Computed values

- NbZrTi₂O₈ [C222]: r2SCAN meta-GGA magnetic moment 0.08 μB/atom
- Fe, (001) thin film, thickness: approx. 10 Å: DFT-LDA magnetic moment 2.52 μB/atom
- Ru₂Co₃Ir(101̄0) [P3̄m1], 4.5-Å-thick slab: DFT (PBEsol) magnetic moment 0.85 μB/atom
- Al₄NiCoRh₂ [P4/mmm]: DFT-LDA magnetic moment 0.00 μB/atom
- NiFeB(010) [Ima2], 10.0-Å-thick slab: r2SCAN meta-GGA magnetic moment 0.92 μB/atom
- Zn₂Ni₇CoLa₂ [P6̄m2]: SCAN magnetic moment 0.18 μB/atom
- CrTe, (10-10) film, about 10 Å thick, with S for the outermost Te: DFT (PBEsol) magnetic moment 1.91 μB/atom
- Mn₂BaP₂(101) [I4/mmm], 10.8-Å-thick slab: DFT (PBEsol) magnetic moment 0.74 μB/atom
- L10 CoPt [P4/mmm], (101) surface, 10.9 Å film: DFT (PBE) magnetic moment 1.15 μB/atom
- SnVNb₂O₈ [Imm2]: DFT-LDA magnetic moment 0.19 μB/atom
- Ti₂CoFe [Fm3̄m]: DFT (PBE) magnetic moment 0.23 μB/atom
- CoRh(112̄0) [R3̄m], 6.6-Å-thick slab: AM05 magnetic moment 1.29 μB/atom
- CoPtFeMn(110) [P4mm], 4.1-Å-thick slab: DFT (PBE) magnetic moment 2.28 μB/atom
- D022 Ni₃Cr: DFT (PBEsol) (remark: not the ground state) magnetic moment 0.28 μB/atom
- H2FeO2 [P-3m1], sheet, 3 layers: vdW-DF magnetic moment 0.80 μB/atom
- AgCrS2 [R3m], (11-20) surface, 5.2 Å film: DFT (PBE) magnetic moment 0.75 μB/atom